Relaxed structures from a DFT study of interstitial V at the 90° Shockley partial in Si (Fd-3m)

They can include metastable forms and reference structures, such as a clean host or a free molecule. Learned potentials proposed many of the starting structures, and made any amorphous part.

The defect in the dipole's cell (Si576V, charge +2, net moment 3 μB), relaxed in r2SCAN:
577
Lattice="18.8602 -18.9094 0.0129 21.0645 18.9094 -0.0214 0 0 15.3992" pbc="T T T"
Si 19.64 -16.15 0.017
Si 21.828 -15.35 0.019
Si 15.072 -12.993 0.013
Si 21.735 -12.993 0.014
Si 17.293 -12.2 0.016
Si 23.92 -12.165 0.013
Si 10.549 -9.861 0.015
Si 17.26 -9.835 0.013
Si 23.893 -9.824 0.01
Si 19.486 -9.052 0.013
Si 19.517 -6.692 0.014
Si 26.124 -6.705 0.003
Si 8.259 -5.884 0.009
Si 15.069 -5.895 0.006
Si 21.746 -5.902 0.012
Si 28.333 -5.934 0.031
Si 28.395 -3.592 0.017
Si 15.167 -3.529 0.005
Si 21.846 -3.543 0.011
Si 3.681 -2.758 0.018
Si 17.44 -2.754 0.006
Si 24.078 -2.747 -0.004
Si 17.737 -0.405 0.014
Si 1.082 0.397 0.026
Si 19.975 0.4 -0.004
Si 20.259 2.749 0.007
Si 34.019 2.711 0.01
Si 7.338 2.788 0.002
Si 13.744 2.893 0.017
Si 29.333 3.436 0.042
Si 22.508 3.545 0.005
Si 15.953 3.604 0.008
Si 36.228 3.553 0.003
Si 29.364 5.833 0.02
Si 16.017 5.939 0.01
Si 22.618 5.903 0.004
Si 31.61 6.647 -0.003
Si 18.227 6.71 0.003
Si 24.862 6.679 0.006
Si 24.894 9.045 0.002
Si 11.643 9.063 -0.005
Si 18.251 9.055 0.004
Si 13.85 9.819 0.025
Si 20.458 9.849 -0.002
Si 27.129 9.828 0.013
Si 13.838 12.15 0.046
Si 20.424 12.204 -0.005
Si 27.104 12.204 0
Si 16.027 12.942 -0.013
Si 22.632 12.995 -0.006
Si 22.537 15.353 -0.011
Si 18.106 16.137 -0.012
Si 30.6 -2.845 0.146
Si 3.347 -0.399 0.079
Si 7.628 0.425 0.072
Si 13.348 0.611 0.263
Si 31.142 -0.604 0.651
Si 11.134 0.614 1.255
Si 33.343 -0.596 1.654
Si 11.719 -3.424 1.806
Si 10.577 2.864 1.76
Si 16.326 -16.143 1.939
Si 18.527 -15.343 1.943
Si 18.422 -12.987 1.938
Si 25.021 -12.962 1.924
Si 13.898 -12.252 1.937
Si 20.63 -12.198 1.937
Si 13.892 -9.86 1.929
Si 20.594 -9.843 1.935
Si 27.182 -9.825 1.906
Si 16.132 -9.061 1.94
Si 29.395 -9.094 1.929
Si 9.432 -9.039 1.942
Si 22.802 -9.045 1.936
Si 29.413 -6.77 1.939
Si 16.164 -6.685 1.942
Si 22.831 -6.695 1.938
Si 9.435 -6.635 1.93
Si 18.411 -5.906 1.938
Si 25.049 -5.913 1.927
Si 11.687 -5.823 1.869
Si 25.117 -3.563 1.929
Si 4.833 -3.536 1.947
Si 18.515 -3.543 1.942
Si 33.75 -2.885 1.922
Si 14.056 -2.7 1.909
Si 20.765 -2.749 1.931
Si 27.318 -2.742 1.895
Si 21.043 -0.398 1.914
Si 27.611 -0.391 1.879
Si 23.314 0.394 1.863
Si 37.714 0.407 1.909
Si 23.619 2.743 1.919
Si 4.074 2.759 1.934
Si 16.967 2.756 1.938
Si 32.738 3.392 1.927
Si 19.192 3.547 1.934
Si 25.912 3.493 1.914
Si 6.225 3.605 1.906
Si 12.712 3.724 1.922
Si 32.722 5.807 1.919
Si 19.299 5.901 1.929
Si 25.989 5.87 1.921
Si 12.738 6.031 1.928
Si 14.951 6.735 1.936
Si 21.522 6.698 1.928
Si 8.339 6.762 1.863
Si 28.268 9.031 1.936
Si 14.96 9.062 1.942
Si 21.558 9.057 1.926
Si 17.158 9.845 1.929
Si 23.782 9.846 1.925
Si 17.122 12.187 1.924
Si 23.757 12.21 1.922
Si 19.314 12.988 1.922
Si 25.98 13.008 1.925
Si 19.219 15.338 1.908
Si 21.402 16.144 1.913
Si 21.084 18.503 1.924
Si 31.604 -6.02 2.007
Si 7.057 -2.707 1.956
Si 14.529 -0.373 2.01
Si 4.478 0.412 2
Si 16.746 0.402 1.962
Si 30.389 2.657 2.029
Si 28.25 6.632 1.958
Si 31.583 -3.702 2.065
Si 6.79 -0.341 2.106
Si 29.814 0.351 2.306
Si 11.233 -0.343 3.463
Si 34.263 0.348 3.664
Si 9.467 3.676 3.696
Si 26.09 -9.069 3.836
Si 12.776 -9.029 3.846
Si 12.791 -6.63 3.825
Si 28.298 -3.675 3.789
Si 24.064 -2.752 3.848
Si 10.658 -2.649 3.754
Si 24.288 -0.399 3.826
Si 36.573 -0.413 3.779
Si 1.104 0.406 3.845
Si 26.504 0.381 3.776
Si 33.99 2.713 3.825
Si 13.686 2.781 3.829
Si 22.521 3.543 3.844
Si 36.215 3.536 3.834
Si 22.629 5.906 3.847
Si 9.447 6.001 3.763
Si 24.875 6.685 3.843
Si 18.242 9.036 3.849
Si 11.652 9.075 3.837
Si 24.912 9.061 3.844
Si 20.417 12.193 3.846
Si 27.147 12.253 3.846
Si 22.623 12.985 3.845
Si 22.521 15.341 3.839
Si 18.125 16.151 3.832
Si 19.648 -16.145 3.868
Si 21.834 -15.342 3.87
Si 15.065 -13.007 3.857
Si 21.733 -12.991 3.863
Si 17.289 -12.212 3.861
Si 23.927 -12.194 3.858
Si 10.548 -9.867 3.862
Si 17.26 -9.848 3.859
Si 23.886 -9.85 3.857
Si 19.485 -9.061 3.859
Si 19.514 -6.702 3.858
Si 26.085 -6.737 3.864
Si 28.307 -6.033 3.864
Si 15.053 -5.869 3.864
Si 21.738 -5.905 3.856
Si 8.323 -5.803 3.863
Si 21.839 -3.55 3.854
Si 34.838 -3.618 3.855
Si 15.125 -3.492 3.87
Si 8.31 -3.388 3.854
Si 3.656 -2.767 3.863
Si 17.419 -2.741 3.868
Si 3.335 -0.407 3.87
Si 17.721 -0.392 3.922
Si 13.43 0.424 3.902
Si 19.992 0.399 3.872
Si 20.271 2.75 3.855
Si 26.985 2.708 3.878
Si 7.293 2.889 3.857
Si 15.902 3.552 3.858
Si 29.357 5.828 3.914
Si 15.995 5.904 3.86
Si 31.609 6.638 3.853
Si 18.21 6.686 3.853
Si 11.643 6.755 3.851
Si 13.865 9.806 3.88
Si 20.449 9.837 3.851
Si 27.151 9.861 3.853
Si 13.849 12.13 3.89
Si 16.029 12.951 3.863
Si 30.498 -2.832 3.993
Si 29.322 3.429 3.975
Si 7.702 0.6 4.123
Si 29.906 -0.597 4.52
Si 9.906 0.605 5.124
Si 27.703 -0.593 5.521
Si 10.444 2.848 5.629
Si 11.709 -3.434 5.739
Si 33.424 -0.397 5.706
Si 37.698 0.398 5.702
Si 8.352 6.729 5.716
Si 21.104 18.51 5.741
Si 16.301 -16.152 5.785
Si 18.509 -15.356 5.791
Si 18.411 -12.998 5.789
Si 25.015 -12.952 5.798
Si 13.941 -12.204 5.782
Si 20.62 -12.21 5.789
Si 20.58 -9.856 5.787
Si 13.914 -9.829 5.77
Si 27.165 -9.847 5.763
Si 29.4 -9.176 5.797
Si 22.789 -9.066 5.782
Si 9.43 -9.045 5.788
Si 16.149 -9.047 5.782
Si 29.403 -6.874 5.832
Si 16.177 -6.68 5.779
Si 22.796 -6.721 5.784
Si 9.434 -6.644 5.785
Si 25.006 -5.953 5.78
Si 31.633 -6.021 5.841
Si 18.422 -5.905 5.782
Si 11.681 -5.831 5.763
V 29.424 -4.454 5.829
Si 4.819 -3.552 5.779
Si 25.065 -3.623 5.776
Si 18.527 -3.547 5.781
Si 27.263 -2.869 5.779
Si 7.028 -2.71 5.77
Si 14.016 -2.695 5.819
Si 20.776 -2.748 5.781
Si 33.808 -2.748 5.781
Si 21.058 -0.399 5.791
Si 4.317 0.405 5.821
Si 16.587 0.408 5.846
Si 23.295 0.409 5.772
Si 16.954 2.749 5.785
Si 4.076 2.769 5.783
Si 23.597 2.758 5.78
Si 19.188 3.54 5.777
Si 25.87 3.533 5.78
Si 32.862 3.512 5.784
Si 6.234 3.623 5.801
Si 12.658 3.578 5.756
Si 12.707 5.923 5.764
Si 19.297 5.898 5.777
Si 25.973 5.899 5.779
Si 32.784 5.886 5.773
Si 14.918 6.69 5.786
Si 21.524 6.688 5.773
Si 28.228 6.667 5.808
Si 14.945 9.03 5.801
Si 21.558 9.048 5.773
Si 28.259 9.052 5.786
Si 17.151 9.812 5.777
Si 23.782 9.834 5.771
Si 17.129 12.152 5.772
Si 23.752 12.198 5.767
Si 19.312 12.987 5.77
Si 25.973 12.993 5.769
Si 19.22 15.343 5.764
Si 21.407 16.147 5.765
Si 31.708 -3.641 5.888
Si 6.526 -0.376 5.883
Si 14.265 -0.334 5.948
Si 30.634 2.691 5.884
Si 31.233 0.381 6.165
Si 9.813 -0.375 7.31
Si 26.765 0.342 7.539
Si 10.408 -2.682 7.597
Si 24.445 -0.405 7.638
Si 34.522 0.381 7.606
Si 9.463 3.669 7.589
Si 9.438 5.992 7.646
Si 19.639 -16.15 7.718
Si 21.828 -15.351 7.719
Si 15.071 -12.992 7.713
Si 21.733 -12.995 7.714
Si 17.293 -12.201 7.716
Si 23.919 -12.169 7.715
Si 10.549 -9.861 7.715
Si 17.259 -9.836 7.713
Si 23.886 -9.828 7.711
Si 12.785 -9.05 7.697
Si 19.485 -9.053 7.713
Si 26.096 -9.056 7.696
Si 12.813 -6.665 7.675
Si 19.512 -6.693 7.713
Si 26.094 -6.717 7.701
Si 8.26 -5.883 7.709
Si 15.069 -5.895 7.706
Si 21.74 -5.902 7.713
Si 34.83 -3.641 7.705
Si 8.184 -3.51 7.698
Si 15.166 -3.529 7.705
Si 21.846 -3.544 7.708
Si 3.681 -2.758 7.719
Si 17.439 -2.755 7.706
Si 24.08 -2.746 7.701
Si 17.736 -0.406 7.714
Si 36.729 -0.407 7.662
Si 1.082 0.397 7.728
Si 19.974 0.401 7.696
Si 20.258 2.749 7.707
Si 27.025 2.703 7.664
Si 34.019 2.716 7.713
Si 7.337 2.787 7.702
Si 13.744 2.893 7.718
Si 29.333 3.436 7.744
Si 22.507 3.546 7.706
Si 15.953 3.603 7.708
Si 36.23 3.553 7.703
Si 29.363 5.834 7.719
Si 16.018 5.938 7.711
Si 22.618 5.904 7.704
Si 31.61 6.647 7.697
Si 11.647 6.72 7.689
Si 18.228 6.709 7.703
Si 24.861 6.68 7.706
Si 11.658 9.043 7.719
Si 24.894 9.046 7.702
Si 18.253 9.054 7.706
Si 13.856 9.82 7.724
Si 20.459 9.848 7.698
Si 27.129 9.829 7.713
Si 20.426 12.203 7.696
Si 27.104 12.204 7.7
Si 16.031 12.936 7.687
Si 22.634 12.995 7.694
Si 22.538 15.353 7.691
Si 18.121 16.139 7.691
Si 28.307 -5.97 7.764
Si 28.317 -3.565 7.823
Si 3.348 -0.4 7.78
Si 7.628 0.425 7.772
Si 13.835 12.157 7.777
Si 30.597 -2.863 7.861
Si 13.348 0.611 7.964
Si 31.126 -0.601 8.344
Si 11.134 0.614 8.955
Si 33.333 -0.605 9.353
Si 11.719 -3.424 9.506
Si 10.577 2.864 9.462
Si 16.325 -16.143 9.641
Si 18.526 -15.344 9.643
Si 18.421 -12.988 9.638
Si 25.019 -12.965 9.625
Si 13.898 -12.252 9.637
Si 20.628 -12.2 9.638
Si 13.892 -9.86 9.629
Si 20.591 -9.844 9.635
Si 27.18 -9.83 9.615
Si 16.132 -9.061 9.64
Si 29.396 -9.108 9.636
Si 9.431 -9.039 9.642
Si 22.8 -9.047 9.639
Si 16.164 -6.685 9.642
Si 22.824 -6.698 9.635
Si 9.435 -6.635 9.63
Si 18.411 -5.906 9.639
Si 25.04 -5.917 9.637
Si 11.687 -5.823 9.569
Si 25.114 -3.566 9.631
Si 4.833 -3.536 9.648
Si 18.515 -3.543 9.64
Si 33.743 -2.893 9.626
Si 14.056 -2.7 9.609
Si 20.766 -2.749 9.631
Si 21.042 -0.398 9.613
Si 27.609 -0.4 9.585
Si 23.313 0.394 9.565
Si 37.711 0.406 9.614
Si 23.619 2.743 9.618
Si 4.073 2.758 9.634
Si 16.966 2.756 9.638
Si 32.737 3.393 9.629
Si 19.192 3.547 9.634
Si 25.912 3.493 9.615
Si 6.225 3.603 9.606
Si 12.712 3.724 9.624
Si 32.722 5.808 9.619
Si 19.298 5.901 9.63
Si 25.989 5.87 9.619
Si 12.738 6.03 9.639
Si 14.95 6.736 9.634
Si 21.522 6.698 9.628
Si 8.338 6.758 9.566
Si 28.268 9.031 9.636
Si 14.959 9.065 9.649
Si 21.557 9.057 9.626
Si 17.157 9.845 9.63
Si 23.782 9.846 9.625
Si 17.122 12.187 9.631
Si 23.757 12.21 9.622
Si 19.313 12.988 9.621
Si 25.98 13.008 9.625
Si 19.218 15.338 9.618
Si 21.402 16.144 9.615
Si 21.082 18.502 9.624
Si 29.414 -6.787 9.659
Si 31.6 -6.02 9.734
Si 27.314 -2.75 9.737
Si 7.057 -2.707 9.656
Si 14.528 -0.372 9.711
Si 4.478 0.412 9.7
Si 16.746 0.402 9.662
Si 30.39 2.651 9.725
Si 28.251 6.631 9.658
Si 31.575 -3.702 9.795
Si 6.791 -0.341 9.807
Si 29.81 0.344 10.02
Si 11.233 -0.343 11.163
Si 34.249 0.341 11.373
Si 9.466 3.678 11.396
Si 26.082 -9.078 11.546
Si 12.776 -9.03 11.546
Si 12.792 -6.63 11.525
Si 10.658 -2.649 11.454
Si 24.289 -0.402 11.524
Si 36.563 -0.416 11.479
Si 1.103 0.405 11.544
Si 26.504 0.379 11.482
Si 33.987 2.707 11.526
Si 13.685 2.781 11.531
Si 22.522 3.542 11.544
Si 36.211 3.534 11.534
Si 22.629 5.905 11.547
Si 9.448 6.002 11.468
Si 24.876 6.684 11.542
Si 24.912 9.06 11.544
Si 20.416 12.193 11.547
Si 27.147 12.252 11.546
Si 22.622 12.984 11.544
Si 22.52 15.34 11.541
Si 18.107 16.147 11.534
Si 19.646 -16.147 11.568
Si 21.832 -15.345 11.57
Si 15.064 -13.009 11.557
Si 21.73 -12.995 11.563
Si 17.288 -12.213 11.561
Si 23.923 -12.2 11.56
Si 10.548 -9.868 11.562
Si 23.883 -9.857 11.559
Si 17.26 -9.849 11.559
Si 19.485 -9.062 11.56
Si 26.086 -6.752 11.557
Si 19.516 -6.702 11.558
Si 28.298 -6.049 11.568
Si 15.054 -5.869 11.565
Si 21.74 -5.906 11.56
Si 8.322 -5.804 11.563
Si 28.341 -3.745 11.589
Si 21.839 -3.552 11.554
Si 34.816 -3.611 11.579
Si 15.127 -3.492 11.57
Si 8.31 -3.389 11.554
Si 3.656 -2.768 11.564
Si 24.063 -2.755 11.556
Si 17.42 -2.741 11.567
Si 3.334 -0.408 11.569
Si 17.721 -0.392 11.622
Si 13.43 0.425 11.603
Si 19.992 0.398 11.572
Si 20.271 2.749 11.555
Si 26.986 2.706 11.575
Si 7.293 2.889 11.557
Si 15.901 3.554 11.558
Si 29.358 5.823 11.612
Si 15.994 5.905 11.56
Si 31.609 6.637 11.553
Si 18.209 6.687 11.553
Si 11.639 6.768 11.555
Si 18.24 9.037 11.552
Si 11.64 9.088 11.567
Si 13.857 9.809 11.58
Si 20.447 9.838 11.551
Si 27.151 9.86 11.553
Si 13.85 12.13 11.619
Si 16.023 12.957 11.562
Si 30.466 -2.865 11.725
Si 29.325 3.422 11.676
Si 7.702 0.6 11.823
Si 29.91 -0.615 12.227
Si 9.906 0.605 12.824
Si 27.696 -0.61 13.219
Si 10.444 2.849 13.329
Si 11.709 -3.434 13.439
Si 33.416 -0.427 13.409
Si 37.695 0.397 13.399
Si 8.353 6.742 13.416
Si 21.101 18.509 13.439
Si 16.3 -16.153 13.484
Si 18.508 -15.356 13.491
Si 18.411 -12.998 13.489
Si 25.019 -12.949 13.498
Si 13.941 -12.204 13.482
Si 20.62 -12.21 13.489
Si 20.583 -9.855 13.487
Si 13.914 -9.828 13.47
Si 27.191 -9.835 13.463
Si 22.79 -9.063 13.482
Si 29.395 -9.071 13.499
Si 9.43 -9.046 13.488
Si 16.15 -9.047 13.482
Si 29.4 -6.75 13.513
Si 16.18 -6.68 13.479
Si 22.811 -6.718 13.485
Si 9.434 -6.645 13.485
Si 31.601 -6.003 13.543
Si 18.424 -5.905 13.483
Si 25.021 -5.946 13.48
Si 11.681 -5.831 13.463
Si 4.819 -3.553 13.479
Si 25.083 -3.612 13.479
Si 18.528 -3.547 13.481
Si 27.287 -2.889 13.472
Si 33.707 -2.789 13.482
Si 7.028 -2.71 13.47
Si 14.017 -2.695 13.518
Si 20.777 -2.749 13.481
Si 21.06 -0.4 13.491
Si 4.317 0.406 13.521
Si 16.588 0.408 13.546
Si 23.297 0.407 13.472
Si 4.077 2.77 13.482
Si 16.954 2.75 13.485
Si 23.598 2.756 13.479
Si 19.189 3.54 13.476
Si 25.871 3.532 13.478
Si 32.86 3.512 13.483
Si 6.234 3.626 13.501
Si 12.656 3.583 13.457
Si 12.702 5.929 13.466
Si 19.296 5.898 13.477
Si 25.973 5.897 13.478
Si 32.785 5.885 13.473
Si 14.915 6.691 13.485
Si 21.524 6.688 13.473
Si 28.229 6.664 13.507
Si 14.941 9.03 13.5
Si 21.557 9.048 13.473
Si 28.259 9.05 13.485
Si 17.146 9.815 13.476
Si 23.782 9.833 13.471
Si 17.126 12.157 13.471
Si 23.751 12.198 13.467
Si 19.309 12.988 13.47
Si 25.972 12.992 13.469
Si 19.213 15.344 13.463
Si 21.402 16.147 13.464
Si 31.586 -3.682 13.592
Si 6.526 -0.376 13.583
Si 14.265 -0.335 13.647
Si 30.637 2.685 13.585
Si 31.234 0.378 13.867
Si 9.812 -0.375 15.009
Si 26.768 0.344 15.227
Si 10.408 -2.682 15.296
Si 24.448 -0.406 15.338
Si 34.523 0.378 15.294
Si 9.463 3.672 15.288
Si 9.44 5.995 15.342
Si 12.785 -9.05 15.396
Si 26.101 -9.044 15.386
Si 12.813 -6.665 15.374
Si 34.81 -3.633 15.38
Si 8.185 -3.511 15.397
Si 36.729 -0.409 15.359
Si 27.025 2.703 15.364
Si 11.642 6.739 15.387
